S-adsorbed Ru(0001) (θ = 11.9 S/nm², initially adsorbate-free surface), surface area of 0.76 nm² per cell by r²SCAN+rVV10 (remark: a rebuilt layer, which a real surface needn't reach; from a provisional projection) => mean S-Ru ICOHP (added S bonded to 3 Ru) -3.34 eV, mean S-Ru bond order ICOBI (added S bonded to 3 Ru) 0.57